formula & space group & case & theory & average displacement of first-nearest-neighbor atoms away from the defect site [Å] & largest displacement magnitude among host-lattice atoms [Å] \\
\hline
monoclinic In$_{2}$AlPAs$_{2}$ & Cm & neutral arsenic antisite on the indium site, supercell size: 30 atoms & r2SCAN meta-GGA & -0.009 & 0.053 \\
cubic ZrNi$_{5}$ & F$\bar{4}$3m & neutral zirconium vacancy, supercell size: 24 atoms & DFT-LDA & -0.013 & 0.025 \\
trigonal SnBi$_{4}$Te$_{7}$ & P$\bar{3}$m1 & neutral tellurium antisite on the bismuth site (site 2 of 2), supercell size: 36 atoms & rev-vdW-DF2 & -0.026 & 0.066 \\
Hf3ZrSe8 & P-3m1 & neutral Hf vacancy (site 1 of 2), 36-atom cell & PBE+D3(BJ) & -0.130 & 0.136 \\
Ta2SiGe & Pmm2 & neutral Ta vacancy (next to 4 Ge, 2 Si and 6 Ta), 32-atom cell & r2SCAN meta-GGA & -0.082 & 0.193 \\
rhombohedral CdHgSSe & R3m & neutral cadmium vacancy, supercell size: 28 atoms & r2SCAN meta-GGA & -0.227 & 0.239 \\
LiNiP2O7 & C2 & neutral O vacancy (site 2 of 4), 33-atom cell & r2SCAN meta-GGA & 1.134 & 1.188 \\
tetragonal FeCoPtNi & P4/mmm & neutral nickel antisite on the platinum site, supercell size: 32 atoms & DFT (PBE) & -0.040 & 0.058 \\
trigonal Ga$_{3}$AsSb$_{2}$ & P3m1 & neutral antimony vacancy (site 1 of 2), supercell size: 24 atoms & DFT (PBEsol) & -0.268 & 0.902 \\
tetragonal TiNb$_{3}$Co$_{8}$ & P$\bar{4}$m2 & neutral niobium vacancy (next to 12 Co and 4 Nb), supercell size: 24 atoms & DFT (PBEsol) & -0.044 & 0.287 \\
tetragonal Mg$_{3}$Cu$_{2}$As$_{2}$Te & P4/mmm & neutral magnesium vacancy (6-fold site), supercell size: 32 atoms & DFT (PBEsol) & 0.006 & 0.142 \\
rhombohedral In$_{3}$GaPAs$_{3}$ & R3m & neutral arsenic antisite on the phosphorus site, supercell size: 32 atoms & DFT (PBE) & 0.059 & 0.063 \\
half-Heusler YNiBi & F$\bar{4}$3m & neutral nickel antisite on the yttrium site, supercell size: 24 atoms & DFT (PBEsol) & -0.154 & 0.154 \\
orthorhombic In$_{2}$Al$_{2}$P$_{3}$As & Amm2 & neutral aluminum vacancy (next to 2 As and 2 P), supercell size: 32 atoms & DFT (PBE) & -0.173 & 0.248 \\
Ga4AlPAs4 & Cm & neutral Al-on-Ga antisite (site 2 of 4), 30-atom cell & DFT (PBEsol) & 0.003 & 0.007 \\
InGaZnO4 & R3m & neutral Zn-on-In antisite, 28-atom cell & DFT (PBE) & -0.036 & 0.068 \\
rhombohedral PbMgSeTe & R3m & neutral tellurium vacancy, supercell size: 28 atoms & DFT (PBEsol) & -0.089 & 0.392 \\
orthorhombic perovskite KNbO$_{3}$ & - & neutral oxygen vacancy (5-fold site), supercell size: 30 atoms & DFT (PBEsol) & 0.077 & 0.146 \\
tetragonal GeSiO$_{4}$ & I4$_{1}$md & neutral silicon antisite on the germanium site, supercell size: 48 atoms & DFT (PBEsol) & -0.072 & 0.079 \\
trigonal InAl$_{3}$N$_{4}$ & P3m1 & neutral nitrogen vacancy (site 2 of 4), supercell size: 32 atoms & DFT (PBE) & 0.061 & 0.249 \\
monoclinic Hf$_{2}$TiSe$_{6}$ & C2/m & neutral selenium vacancy (next to 1 Hf and 2 Ti), supercell size: 27 atoms & r2SCAN+D3(BJ) & 0.356 & 0.394 \\
trigonal LaYO$_{3}$ & P3m1 & neutral yttrium antisite on the lanthanum site, supercell size: 30 atoms & DFT (PBE) & -0.119 & 0.218 \\
Pb2HfTiO6 & I4mm & neutral O vacancy (next to 1 Ti), 30-atom cell & DFT (PBE) & 0.392 & 0.392 \\
rhombohedral Ga$_{3}$AlO$_{6}$ & R3 & neutral aluminum vacancy, supercell size: 40 atoms & r2SCAN meta-GGA & 0.190 & 0.311 \\